First-principles data

r2SCAN+D3(BJ) run on CuZnSe2(11-20) surface (space group R3m, no. 160), 4.0 Å film finished: density of states within about 0.2 eV of the Fermi level = 0.857 states/eV per atom
PBE+D3(BJ) run on 6H-CdI2 (space group P-3m1, no. 164) finished: energy of formation = -0.9 eV per atom [experiment: CdI2 (CdI2 type, P-3m1): formation enthalpy -0.694 eV/atom (298 K)]